First-principles data

crystal & system & theory & remark & result \\
\hline
Si(111) surface with each topmost Si atom capped by a single CH$_{3}$ & etch step (*Si)3Si(CH3) + HF(g) + HF(g) → (*Si)3SiF + CH4(g) + HF(g) (HF replacing CH3, with a second HF as the proton's relay), 1.15 nm² surface cell & transition-state theory on HSE06-D3(BJ)//r2SCAN+rVV10 with a CCSD(T) cluster correction & r2SCAN+rVV10 missed its lab check on barriers; a lower path may exist & log10 of the rate constant in s⁻¹ for passage from the adsorbed state through the TS at 25 °C -29.6; log10 of the rate constant in s⁻¹ for passage from the adsorbed state through the TS at 250 °C -12.1; log10 of the rate constant in s⁻¹ for passage from the adsorbed state through the TS at 600 °C -2.9 \\
H-covered Ge(110) surface, apart from the reacting sites & reaction F* + H* → HF(g) (recombinative desorption) at two bonded surface atoms (Ge-F and Ge-H), 1.36 nm² surface cell & transition-state theory on HSE06-D3(BJ)//r2SCAN+rVV10 & r2SCAN+rVV10 missed its lab check on barriers & lg(k/s⁻¹) at 300 °C -5.3; lg(k/s⁻¹) at 400 °C -2.6; lg(k/s⁻¹) at 500 °C -0.5 \\
hydroxylated monoclinic HfO2(-111), with 2.3 terminal OH and 2.3 bridging OH per nm² & reaction O-H* + TiI4 → O-TiI3* + HI (first ligand exchange), 1.31 nm² cell & transition-state theory on rev-vdW-DF2//r2SCAN+rVV10 & r2SCAN+rVV10 missed its lab check on barriers; a lower path may exist & decimal log of the rate constant in s⁻¹ for passing the barrier from an intermediate at 100 °C 3.1; decimal log of the rate constant in s⁻¹ for passing the barrier from an intermediate at 200 °C 5.2; decimal log of the rate constant in s⁻¹ for passing the barrier from an intermediate at 300 °C 6.6; decimal log of the rate constant in s⁻¹ for passing the barrier from an intermediate at 400 °C 7.5 \\
α-cristobalite SiO2(101) with 4.9 single silanols per nm² & reaction O-SiH3* + HCOOH → O-SiH2(O2CH)* + H2 (co-reactant's ligand exchange; following O-H* + SiH3(NiPr2) → O-SiH3* + HNiPr2; the grafted Si is bonded to one O of the surface), 1.63 nm² cell & transition-state theory on HSE06-D3(BJ)//r2SCAN+rVV10 & r2SCAN+rVV10 missed its lab check on barriers & lg(k/s⁻¹) for passage over the barrier from the adsorbed state at 300 °C 0.2; lg(k/s⁻¹) for passage over the barrier from the adsorbed state at 400 °C 1.8 \\
amorphous Si$_{3}$N$_{4}$ surface terminated with 4.3 NH$_{2}$ and 4.3 NH per nm² & etch step (*N)2(*NH)SiF + HF(g) → (*N)(*NH)SiF2 + *NH (HF breaking the Si-N back bond (to *N)), fourfold-coordinated Si, initially 1.61 Å from F and 1.70/1.78/1.82 Å from its N neighbors, 1.78 Å bond dissociates, 1.16 nm² simulation cell & transition-state theory on RPBE//r2SCAN+rVV10 & r2SCAN+rVV10 missed its lab check on barriers; a higher saddle may lie on the way; a proton is already shared or passed in the adsorbed state; its edge-sharing tetrahedra may be unusually reactive; one patch of a glass that a learned potential made; one site of one small amorphous model; the surface is metastable, as it has a lower form & log10 of the rate constant in s⁻¹ for passage from the adsorbed state through the TS at 25 °C -12.4; log10 of the rate constant in s⁻¹ for passage from the adsorbed state through the TS at 250 °C -1.6; log10 of the rate constant in s⁻¹ for passage from the adsorbed state through the TS at 600 °C 4.2 \\
adsorbate-free InP(110) & reaction As (adatom) + P (top layer) → As (top layer) + P (adatom) (an adatom's exchange into the top layer), 1.47 nm² surface cell & transition-state theory on HSE06-D3(BJ)//r2SCAN+rVV10 & not checked against measurements & lg(k/s⁻¹) at 400 °C 7.7; lg(k/s⁻¹) at 550 °C 8.6; lg(k/s⁻¹) at 700 °C 9.3 \\
α-Al$_{2}$O$_{3}$(0001) bearing 15.3 bridging OH per nm² (hydroxylated) & reaction O-H* + (O)2TaCl3* → (O)3TaCl2* + HCl (later ligand exchange; following O-H* + TaCl5 → O-TaCl4* + HCl and then O-H* + O-TaCl4* → (O)2TaCl3* + HCl; the grafted Ta is bonded to two O and one OH of the surface), 1.37 nm² supercell & transition-state theory on RPBE//r2SCAN+rVV10 & r2SCAN+rVV10 missed its lab check on barriers & log₁₀[k(100 °C)/s⁻¹] for the barrier-crossing step 3.8; log₁₀[k(200 °C)/s⁻¹] for the barrier-crossing step 5.8; log₁₀[k(300 °C)/s⁻¹] for the barrier-crossing step 7.1; log₁₀[k(400 °C)/s⁻¹] for the barrier-crossing step 8.0 \\
a-Si$_{2}$N$_{2}$O (1.7 NH$_{2}$ nm⁻², 3.4 OH nm⁻², 3.4 NH nm⁻²) & etch step (*NH)2(*O)Si(OH) + HCl(g) → (*NH)2SiCl(OH) + *OH (HCl breaking the Si-O back bond), reacting Si: initial d(Si-O) = 1.62, 1.66 Å, d(Si-N) = 1.70, 1.73 Å, 1.66 Å bond broken, 1.18 nm² supercell & transition-state theory on HSE06-D3(BJ)//r2SCAN+rVV10 & r2SCAN+rVV10 missed its lab check on barriers; a higher saddle may lie on the way; a proton is already shared or passed in the adsorbed state; its edge-sharing tetrahedra may be unusually reactive; one patch of a glass that a learned potential made; one site of one small amorphous model; the saddle covers only a later part of the step; the surface is metastable, as it has a lower form & log10 of the rate constant in s⁻¹ for passage from the adsorbed state through the TS at 25 °C -18.5; log10 of the rate constant in s⁻¹ for passage from the adsorbed state through the TS at 250 °C -4.9; log10 of the rate constant in s⁻¹ for passage from the adsorbed state through the TS at 600 °C 2.3 \\
otherwise clean Ge(001)-2×1 & reaction F* + H* → HF(g) (recombinative desorption) at facing atoms of two dimer rows (Ge-F and Sn-H), 2.56 nm² cell & transition-state theory on rev-vdW-DF2//r2SCAN+rVV10 & r2SCAN+rVV10 missed its lab check on barriers & lg(k/s⁻¹) at 300 °C 3.5; lg(k/s⁻¹) at 400 °C 4.9; lg(k/s⁻¹) at 500 °C 6.0 \\
otherwise bare GaAs(110) surface under −1.5% biaxial strain & reaction CH3* + H* → CH4(g) (recombinative desorption) at two bonded surface atoms (Ga-CH3 and As-H), 1.31 nm² surface cell & transition-state theory on r2SCAN+rVV10 & this method missed its lab check on barriers; a higher saddle may lie on the way & lg(k/s⁻¹) at 400 °C 2.0; lg(k/s⁻¹) at 550 °C 4.0; lg(k/s⁻¹) at 700 °C 5.4 \\
diamond (110) (H-terminated apart from the reacting site) & reaction BH3(g) → BH2* + H* (dissociative adsorption) at two bonded surface atoms (bare C and bare C), 1.07 nm² surface cell & transition-state theory on rev-vdW-DF2//r2SCAN+rVV10 & r2SCAN+rVV10 missed its lab check on barriers & common logarithm of the rate constant in s⁻¹ for the adsorbed reactant to cross the barrier at 700 °C 12.2; common logarithm of the rate constant in s⁻¹ for the adsorbed reactant to cross the barrier at 900 °C 12.3; common logarithm of the rate constant in s⁻¹ for the adsorbed reactant to cross the barrier at 1100 °C 12.3 \\
3C-SiC(001)-2x1, H-covered except at the site & reaction CH3* + H* → CH2* + H2(g) (elimination from an adsorbed fragment; the group's H leaves with the other site's H) at the two atoms of one dimer (Si-CH3 and Si-H), 1.52 nm² surface cell & transition-state theory on r2SCAN+rVV10 & not checked against measurements; a spin crossing wasn't calculated & lg(k/s⁻¹) at 1100 °C 2.2; lg(k/s⁻¹) at 1350 °C 4.1; lg(k/s⁻¹) at 1600 °C 5.6 \\
Si$_{0.5}$Ge$_{0.5}$(100)-(2×1) with one F per dimer atom & etch step (*Ge)2(*SiF)GeF + HF(g) → (*Ge)2GeF2 + *SiHF (HF breaking the Ge-Si dimer bond), 1.22 nm² surface cell & transition-state theory on rev-vdW-DF2//r2SCAN+rVV10 & r2SCAN+rVV10 missed its lab check on barriers; one random arrangement of the alloy & lg(k/s⁻¹) at 25 °C, reactant already adsorbed -12.0; lg(k/s⁻¹) at 250 °C, reactant already adsorbed -1.3; lg(k/s⁻¹) at 600 °C, reactant already adsorbed 4.4 \\
hydroxylated m-ZrO$_{2}$(-111) surface with 4.5 nm⁻² of bridging OH & reaction O-H* + Zr(NEt2)4 → O-Zr(NEt2)3* + HNEt2 (first ligand exchange), 1.33 nm² supercell & transition-state theory on r2SCAN+rVV10 & this method missed its lab check on barriers; a barrierless path may exist & lg(k/s⁻¹) for passage over the barrier from the adsorbed state at 100 °C 11.3; lg(k/s⁻¹) for passage over the barrier from the adsorbed state at 200 °C 11.6; lg(k/s⁻¹) for passage over the barrier from the adsorbed state at 300 °C 11.8; lg(k/s⁻¹) for passage over the barrier from the adsorbed state at 400 °C 11.9 \\
AlN(10-10) surface with one terminal Al-F bond per top-layer Al and one terminal N-H bond per top-layer N & etch step *AlF + *N + HF(g) + H2O(g) → *AlF-F + *N-H + H2O(g), where F is shared with Al (HF splitting its H-F bond over AlF and N, with H2O as the proton's relay), 0.93 nm² surface cell & transition-state theory on RPBE//r2SCAN+rVV10 & not checked against measurements & log10 of the rate constant in s⁻¹ for passage from the adsorbed state through the TS at 25 °C -38.7; log10 of the rate constant in s⁻¹ for passage from the adsorbed state through the TS at 250 °C -17.6; log10 of the rate constant in s⁻¹ for passage from the adsorbed state through the TS at 600 °C -6.4 \\
hydroxylated rutile-phase SnO$_{2}$(110) bearing 4.7 terminal and 4.7 bridging OH groups per nm² & reaction OH* + EtOH → OEt* + H2O (surface group's replacement), 1.29 nm² surface cell & transition-state theory on HSE06-D3(BJ)//r2SCAN+rVV10 & not checked against measurements; a lower path may exist; sensitive to the slab's thickness & common logarithm of the rate constant in s⁻¹ for the adsorbed reactant to cross the barrier at 100 °C 0.2; common logarithm of the rate constant in s⁻¹ for the adsorbed reactant to cross the barrier at 200 °C 2.9; common logarithm of the rate constant in s⁻¹ for the adsorbed reactant to cross the barrier at 300 °C 4.7; common logarithm of the rate constant in s⁻¹ for the adsorbed reactant to cross the barrier at 400 °C 5.9 \\
β-Ga$_{2}$O$_{3}$(010) carrying OH groups at 5.8 per nm² terminal and 5.8 per nm² bridging & reaction O-H* + SiCl4 → O-SiCl3* + HCl (first ligand exchange), 1.37 nm² supercell & transition-state theory on r2SCAN+rVV10 & this method missed its lab check on barriers; a higher saddle may lie on the way; other bonds change too & lg(k/s⁻¹) for passage over the barrier from the adsorbed state at 100 °C 3.9; lg(k/s⁻¹) for passage over the barrier from the adsorbed state at 200 °C 6.3; lg(k/s⁻¹) for passage over the barrier from the adsorbed state at 300 °C 7.8; lg(k/s⁻¹) for passage over the barrier from the adsorbed state at 400 °C 8.9 \\
hydroxylated hexagonal La2O3(0001), with 10.0 OH per nm² & reaction O-H* + O-La(C5H5)2* → (O)2La(C5H5)* + CpH (later ligand exchange; following O-H* + LaCp3 → O-La(C5H5)2* + CpH; the grafted La is bonded to one O and two OH of the surface), 1.20 nm² cell & transition-state theory on RPBE//r2SCAN+rVV10 & r2SCAN+rVV10 missed its lab check on barriers & lg(k/s⁻¹) at 100 °C 1.4; lg(k/s⁻¹) at 200 °C 3.8; lg(k/s⁻¹) at 300 °C 5.4; lg(k/s⁻¹) at 400 °C 6.5 \\
α-AlF$_{3}$(01-12) at its sixfold-coordinated site & ligand transfer F* + Al(C2H5)3 → C2H5* + AlF(C2H5)2, which hands C2H5 to a top Al atom (originally bonded to 6 F), 1.92 nm² surface cell & transition-state theory on HSE06-D3(BJ)//r2SCAN+rVV10 & r2SCAN+rVV10 missed its lab check on barriers; a higher saddle may lie on the way; a lower path may exist; the products lie above the transition state & lg(k/s⁻¹) at 150 °C, reactant already adsorbed -2.6; lg(k/s⁻¹) at 250 °C, reactant already adsorbed 0.3; lg(k/s⁻¹) at 350 °C, reactant already adsorbed 2.4 \\
InGaZnO$_{4}$ (amorphous, OH coverage 6.9 nm⁻²) & reaction O-H* + ZrCp(NMe2)3 → O-Zr(C5H5)(NMe2)2* + HNMe2 (first ligand exchange), 1.16 nm² supercell & transition-state theory on r2SCAN+rVV10 & this method missed its lab check on barriers; a barrierless path may exist; a higher saddle may lie on the way; one patch of a glass that a learned potential made & lg(k/s⁻¹) for passage over the barrier from the adsorbed state at 100 °C -2.4; lg(k/s⁻¹) for passage over the barrier from the adsorbed state at 200 °C 0.8; lg(k/s⁻¹) for passage over the barrier from the adsorbed state at 300 °C 2.9; lg(k/s⁻¹) for passage over the barrier from the adsorbed state at 400 °C 4.4 \\
otherwise unpassivated InAs(110) surface & reaction AsH2* → AsH* + H* (decomposition of an adsorbed fragment; the group's H moves to a surface As atom that is three or more bonds from its site) at two bonded surface atoms (In-AsH2 and As-H), 1.57 nm² surface cell & transition-state theory on RPBE//r2SCAN+rVV10 & r2SCAN+rVV10 missed its lab check on barriers; a higher saddle may lie on the way; the surface rearranged as it relaxed & lg(k/s⁻¹) at 400 °C 2.3; lg(k/s⁻¹) at 550 °C 4.0; lg(k/s⁻¹) at 700 °C 5.1 \\